DFT-PBEsol gives rhombohedral MgPbSSe [R3m, No. 160] (R3m ordering, 50% unlike pairs) a total energy with respect to the R-3m-ordered phase of -3.228 meV/atom.